Calculated properties

KCuHF6 in P1, no. 1; DFT (r2SCAN); Cu magnetic moment: 0.59 μ_B